compound  space group  case  theory  average volume per atom [Å3/atom]
Ag1 Ga2 P1 Te2  I-4m2  -  DFT-PBEsol  26.3
BiSbS2F2  Pmn21  -  HSE06+D3(BJ)  18.0
SrPdAuSiGe  C2  -  GAM  20.4
Pd-Au-Zn compound PdAu2Zn2  R-3m  at p = 3 GPa  MS0  14.7
PtPdNi2Si2 (platinum palladium nickel silicide)  P4mm  uniaxially strained by -0.8% along [001]  LAK  13.0
SrCuSi (strontium copper silicide)  P6_3/mmc  -  DFT-PBEsol  22.0
Se2 Te1  R-3m  -  DFT (LDA)  26.0
Al1 In4 N1 Sb4  R3m  -  PET-OMat-S (machine-learned potential)  31.0